Computed values

Compound  Space group  Case  Functional  Remark  Result
the aqueous cleavage of the Si-N bond of Si(NH2)2F-NHSiH3 (a cluster model of silicon nitride) by OH⁻  -  no further explicit waters, etchant at 1 mol/L, associative path  ωB97M-V/C-PCM//B3LYP-D4  this method missed its lab check; with so few waters the separated reactants lie too high, so the etchant seems too reactive  ΔG of the reactant complex vs. separated reactants (25 °C) -26.5 kJ/mol; ΔG_TS1 relative to the sum of the isolated reactants (Si–O bond making, T = 25 °C) 19.7 kJ/mol; free energy of the adduct intermediate relative to the isolated reactants at 25 °C -75.2 kJ/mol; Gibbs free energy of TS2 (Si–N bond cleavage with H transfer) relative to the separated reactants at 25 °C -3.1 kJ/mol; ΔG of the product complex vs. separated reactants (25 °C) -75.8 kJ/mol
a-HfO2 with an OH site density of 6.7 sites/nm²  -  reaction [I]* + HfCl4 → Cl* + [I]HfCl3 at a full inhibitor layer of iodoethane (bound by EtI → C2H5* + I*; 1.7 per nm²), lateral cell area: 1.19 nm²  rev-vdW-DF2//r2SCAN+rVV10  not checked against measurements; one patch of a glass that a learned potential made  net reaction energy with reactants and products at infinite separation 1.21 eV
CHC(O)CHO_ads on copper (111)  -  -  rev-vdW-DF2  -  net charge of the adsorbed species by Bader analysis -0.83 e; adsorbate-induced work function change, one adsorbate per 0.9 nm² 0.44 eV; largest harmonic frequency of the adsorbed species 2897 cm⁻¹
surface reaction SiI2N(CH3)2(ad) → N(CH3)2(ad) + SiI2(ad) on Si-terminated MoSi2(10-11) (hexagonal phase)  -  -  harmonic transition-state theory on r2SCAN+rVV10//rev-vdW-DF2  the same calculation in rev-vdW-DF2 missed its lab check on barriers; the barrier may be too low, as DFT didn't follow the whole path  log10 of the forward rate constant in s⁻¹ at 200 °C 8.9; log10 of the forward rate constant in s⁻¹ at 300 °C 9.7; log10 of the forward rate constant in s⁻¹ at 400 °C 10.2
interstitial H in amorphous In-Ga-Zn oxide (In:Ga:Zn = 5:1:6)  -  162-atom sample no. 1, Fermi level at the conduction band minimum, against ½H2  DD-PBE0  a learned potential made the glass; the activation energy is too high, to judge by measurements  E_form,min + E_mig (long-range), charge +1 0.23 eV
clean (010) face of orthorhombic NiSi (Pnma, shortest axis b)  -  C atom (in C2H5; bonded to 2 H and C, and to Si of the surface) of reacted ZnEt2 (split into C2H5Zn (on Ni and Si) and C2H5 (on Si)), adsorption density 0.44 nm⁻²  r2SCAN on r2SCAN+rVV10 geometries  the thin slab distorts; the surface is metastable, as it has a lower form; other products may be lower  ground-state QTAIM charge of C -0.65 e; net Bader charge of the core-ionized carbon atom, core-hole charge included -1.36 e; number of electrons gained by the adsorbate on core-hole formation from Bader analysis, which overestimates the charge transfer 0.41
amorphous InGaZnO4 with 6.9 OH per nm²  -  surface Zn atom (bonded to 3 O, and to O of the adsorbate; 1.1 Å below the adsorbate-free surface's top heavy atom) beside the adsorbed product of the step O-ZnEt* + H2O → O-Zn(OH)* + C2H6 (earlier: ZnEt2 binds at O-H and loses Et as C2H6), coverage 0.86 per nm²  r2SCAN+rVV10  one small patch, and a learned potential made the glass; the surface is metastable, as it has a lower form; the product may have lower forms  length of the shortest zinc–oxygen bond 1.93 angstrom; d_max(Zn–O) 1.98 angstrom; substrate–adsorbate bond distance d(Zn–O) 2.02 angstrom
B adatom overlayer on Pt(111)  -  simulation cell of 1.29 nm² in the surface plane  RPBE//rev-vdW-DF2  the surface itself rearranges; may be far too high, as forms that rebuild the surface were set aside  average formation energy per adsorbed species at 7.0 per square nanometre, relative to BH3 and H2 in the gas phase -1.50 eV; average formation energy per adsorbed species at 9.3 per square nanometre, relative to BH3 and H2 in the gas phase -1.42 eV; average formation energy per adsorbed species at 14.8 per square nanometre, relative to BH3 and H2 in the gas phase -1.09 eV; average formation energy per adsorbed species at 21.8 per square nanometre, relative to BH3 and H2 in the gas phase -0.87 eV; average formation energy per adsorbed species at 23.3 per square nanometre, relative to BH3 and H2 in the gas phase -0.78 eV
clean GaN(10-10)  -  surface Ga atom (bonded to 3 N, and to O of the adsorbate; 0.1 Å above the adsorbate-free surface's top heavy atom) beside reacted MeOH (split into CH3O (on Ga) and H (on N)), adsorption density 1.01 nm⁻²  r2SCAN+rVV10  other products may be lower  length of the shortest gallium–nitrogen bond 1.94 angstrom; d_max(Ga–N) 1.96 angstrom; substrate–adsorbate bond distance d(Ga–O) 1.80 angstrom
bimolecular gas-phase insertion step SiH2 + RhCl(PF3)2 → Rh(SiH2Cl)(PF3)2  -  -  transition-state theory with Eckart tunneling on ωB97M-V//ωB97X-D3(BJ)  this method missed its lab check on rates; in ωB97M-V at 300 °C it's limited by collisions, so only an upper bound; overstated, as the saddle lies below the reactants; may be far slower at low pressure  base-10 logarithm of the high-pressure-limit probability of reaction per collision at 100 °C 0.0; base-10 logarithm of the high-pressure-limit probability of reaction per collision at 200 °C 0.0; base-10 logarithm of the high-pressure-limit probability of reaction per collision at 300 °C 0.0; base-10 logarithm of the high-pressure-limit probability of reaction per collision at 400 °C 0.0
gaseous SiHFI⁻  -  singlet, anion of: fluoroiodosilyl radical  ωB97X-D3(BJ)  -  Si–H separation 1.539 angstrom; Si–F separation 1.673 angstrom; Si–I separation 2.648 angstrom; F–Si–H interatomic angle 96 °; F–Si–I interatomic angle 98 °; H–Si–I interatomic angle 90 °
model native oxide of Cu: Cu2O(100), bridging OH coverage 5.6 per nm²  -  tricarbonyl(trimethylenemethane)ruthenium adsorbed on a full inhibitor layer of ethanol (bound by EtOH + OH* → C2H5O* + H2O; 5.6 per nm²), 1.43 nm² periodic slab, gas held at 10 Pa  transition-state theory on optB88-vdW//r2SCAN+rVV10  not checked against measurements; with estimated vibrations  log₁₀ of the equilibrium fractional surface coverage of the undissociated molecule at 250 °C, reactions excluded -9.5
wurtzite Al0.75Sc0.25N with hafnium substituted on 6.25% of cation sites and a compensating cation-vacancy concentration of 2.08% of cation sites  -  (0001) thin film under 0% biaxial strain, one quasirandom Al32Sc12Hf3N48 supercell  r2SCAN+rVV10  -  effective coordination number of nitrogen 3.7; d_mean(N), bond length 1.942 angstrom
aqueous cleavage of the Si-N bond of Si(NHSiH3)2F-NHSiH3 (a cluster model of silicon nitride) by water (helped by NH4⁺)  -  3 extra explicit H2O, [etchant] = 1 M, associative pathway  ωB97M-V/SMD//B3LYP-D4  this method missed its lab check  relative free energy ΔG of the adduct IM5 at 25 °C (separated reactants taken as zero) 17.8 kJ/mol; G(TS4) − G(separated reactants) for Si-N cleavage at 25 °C 24.3 kJ/mol; ΔG of the product complex vs. separated reactants (25 °C) -12.6 kJ/mol
α-alumina  R-3c  C_{Al}–O_{i} complex, charge +1, atom: Al with 5 O at 1.81 to 1.94 Å, 3.8 Å from the defect  HSE06 ΔSCF on r2SCAN geometries  such values missed their lab check, which had only other elements  Al 2p core-level binding energy shift from the defect-free crystal 0.82 eV
gaseous Ga(NEtMe)  -  -  PBE0-D3(BJ)  -  dipole moment of the molecule, μ 0.87 D; E_HOMO -5.99 eV; calculated HOMO/LUMO gap, ΔEH-L 4.86 eV; E_ZPVE 286.5 kJ/mol; S°(298 K) 349 J/(mol K); calculated harmonic wavenumber of the strongest IR absorption band 2964 cm⁻¹